Simulation summary

Formula & Symmetry & Case & Functional & Remark & Result \\
\hline
initially bare Au(100), after adsorbing 0.7 S per nm² & - & 1.34 nm² cell & RPBE//r2SCAN+rVV10 & r2SCAN+rVV10 missed its lab check on level shifts & Φ 4.93 eV; ΔΦ relative to the unmodified surface 0.08 eV \\
Pt2Al3 & P-3m1 & free-standing 0.52 nm thick (0001) film, 5 atomic layers, both faces Al-terminated and cut 0.97 Å above the next Pt layer & r²SCAN & this method missed its lab check on elements' work functions & work function Φ 4.51 eV \\
iridium & Fm$\bar{3}$m & freestanding nanowire (growth direction [100], diameter 2.04 nm), 88 atoms/cell & PBEsol on rescaled r2SCAN geometries & this method missed its lab check on elements' work functions & work function Φ 5.24 eV \\
W2N & I41/amd & free-standing 0.78 nm diameter [110] nanowire, 24 atoms per repeat, as W16N8 & PBEsol on rescaled r2SCAN geometries & this method missed its lab check on elements' work functions; partly reconstructed from the ideal cut & work function Φ 4.50 eV \\
clean Ag(111) surface after uptake of 20.8 H atoms/nm² & - & cell area 0.86 nm² & r2SCAN+rVV10 & a rebuilt layer, which a real surface needn't reach; this method missed its lab check on level shifts & Φ 4.72 eV; ΔΦ relative to the unmodified surface 0.21 eV \\
AlSc & Pm$\bar{3}$m & freestanding 0.51-nm-thick (100)-oriented thin film, 3 atomic planes thick, aluminum outermost on each side & RPBE on rescaled r2SCAN geometries & this method missed its lab check on elements' work functions & work function Φ 3.98 eV \\
W(110) precovered with 0.5 ML O in threefold hollow sites (2×1), with 7.1 F/nm² then adsorbed & - & cell area 1.13 nm² & r2SCAN+rVV10 & a rebuilt layer, which a real surface needn't reach; this method missed its lab check on level shifts & Φ 6.15 eV; ΔΦ relative to the unmodified surface 1.02 eV \\
Os2Al3 & I4/mmm & free-standing 2.12 nm thick (001) film, 15 atomic layers, both faces Al-terminated and cut 1.26 Å above the next Os layer & r²SCAN & this method missed its lab check on elements' work functions & work function Φ 3.23 eV \\
metallic rhodium & Fm$\bar{3}$m & freestanding 1.14-nm-thick (100)-oriented thin film, 6 atomic layers thick, top surface covered by an ordered chlorine overlayer at 6.9 atoms nm⁻² & PBEsol on rescaled r2SCAN geometries & this method missed its lab check on elements' work functions & mean work function φ (upper and lower surfaces) 5.00 eV \\
adlayer of CoCp on Co/Si-terminated CoSi2(110) & - & A = 1.62 nm² & rev-vdW-DF2 & - & eΦ at an adsorbate coverage of 0.6 per nm² 4.63 eV; average Bader charge per adsorbate at a coverage of 0.6 nm⁻² -0.10 e; eΦ at an adsorbate coverage of 1.2 per nm² 4.37 eV; average Bader charge per adsorbate at a coverage of 1.2 nm⁻² -0.15 e; eΦ at an adsorbate coverage of 1.9 per nm² 4.23 eV; average Bader charge per adsorbate at a coverage of 1.9 nm⁻² -0.17 e \\
TiAl & P4/mmm & free-standing 0.93 nm diameter [110] nanowire, indices of the four-atom cell, 12 atoms per repeat, as Al6Ti6 & RPBE on rescaled r2SCAN geometries & this method missed its lab check on elements' work functions & work function Φ 4.00 eV \\
zirconium disilicide & Cmcm & freestanding nanowire (growth direction [001], diameter 1.32 nm), modeled as a periodic Zr$_{10}$Si$_{20}$ cell of 30 atoms & PBEsol on rescaled r2SCAN geometries & this method missed its lab check on elements' work functions & work function Φ 3.75 eV \\
tantalum monophosphide & I4$_{1}$md & freestanding 0.57-nm-thick (001)-oriented thin film, asymmetric slab of 4 atomic layers, ordered F adlayer (9 atoms/nm²) on the Ta-terminated top surface & RPBE on rescaled r2SCAN geometries & this method missed its lab check on elements' work functions & mean work function φ (upper and lower surfaces) 5.27 eV \\
titanium disilicide & Fddd & freestanding 1.24-nm-thick (010)-oriented thin film, a < b < c, 18 atomic layers thick, both surfaces Si-terminated and cut 0.72 Å above the next Ti layer, ordered N adlayer of 4.9 atoms/nm² on the top surface & r²SCAN & this method missed its lab check on elements' work functions; partly reconstructed from the ideal cut & mean work function φ (upper and lower surfaces) 5.09 eV \\
adlayer of CH$_{3}$ on Al-terminated D023-ZrAl$_{3}$(110) & - & A = 1.47 nm² & rev-vdW-DF2 & the surface itself rearranges; at best metastable in rev-vdW-DF2 & eΦ at an adsorbate coverage of 10.9 per nm² 4.26 eV; average Bader charge per adsorbate at a coverage of 10.9 nm⁻² -0.74 e \\
OsAl & Pm-3m & free-standing 0.57 nm diameter [110] nanowire, 8 atoms per repeat, as Al4Os4 & RPBE on rescaled r2SCAN geometries & this method missed its lab check on elements' work functions; partly reconstructed from the ideal cut; counted from a Fermi level inside its gap & work function Φ 4.21 eV \\